{"formula": "O vacancy holding one H in amorphous In-W oxide (In:W = 5:1)", "case": "mean over sites", "xc": "HSE06 (relaxed in HSE06) + transition-state theory with r²SCAN prefactors", "remark": "a learned potential made the glass; not checked against measurements; in r2SCAN it would probably ionise first at some sites", "log10 of the lowest-barrier hop's rate per second (charge +1, H moves among the metals, at 100 °C)": -3.4, "log10 of the lowest-barrier hop's rate per second (charge +1, H moves among the metals, at 250 °C)": 1.4, "log10 of the lowest-barrier hop's rate per second (charge +1, H moves among the metals, at 400 °C)": 4.1}
{"formula": "hydrogen interstitial defect in amorphous In-Sn-Zn oxide of metal composition In:Sn:Zn = 3:1:2", "case": "mean over sites", "xc": "HISS + transition-state theory with r²SCAN prefactors", "remark": "a learned potential made the glass; not checked against measurements; only 5 of 18 sites gave a value; in r2SCAN it would probably ionise first at some sites; a larger cell would probably lower r2SCAN's barrier at most sites", "log10 of the lowest-barrier hop's rate per second (charge -1, from H on metal to a hydroxyl, at 100 °C)": 2.2, "log10 of the lowest-barrier hop's rate per second (charge -1, from H on metal to a hydroxyl, at 250 °C)": 5.3, "log10 of the lowest-barrier hop's rate per second (charge -1, from H on metal to a hydroxyl, at 400 °C)": 7.1}
{"formula": "V_OH defect (one H inside an O vacancy) in a-In-Sn-Zn-O with In:Sn:Zn = 4:1:1", "case": "mean over sites", "xc": "DD-PBE0 + transition-state theory with r²SCAN prefactors", "remark": "a learned potential made the glass; not checked against measurements; in r2SCAN it would probably ionise first at some sites", "log10 of the lowest-barrier hop's rate per second (charge +1, from H on metal to a hydroxyl, at 100 °C)": 1.2, "log10 of the lowest-barrier hop's rate per second (charge +1, from H on metal to a hydroxyl, at 250 °C)": 4.7, "log10 of the lowest-barrier hop's rate per second (charge +1, from H on metal to a hydroxyl, at 400 °C)": 6.7}
{"formula": "an interstitial O2 molecule in amorphous Ga-Zn oxide (Ga:Zn = 2:1)", "case": "mean over sites beside voids", "xc": "HSE06 + transition-state theory with r²SCAN prefactors", "remark": "a learned potential made the glass; not checked against measurements; it may sooner change its charge at most sites; a lower hop is often missed; one hop doesn't show how mobile it is", "log10 of the lowest-barrier hop's rate per second (charge 0, O2 moves to another place, at 100 °C)": -9.3, "log10 of the lowest-barrier hop's rate per second (charge 0, O2 moves to another place, at 250 °C)": -3.3, "log10 of the lowest-barrier hop's rate per second (charge 0, O2 moves to another place, at 400 °C)": 0.0}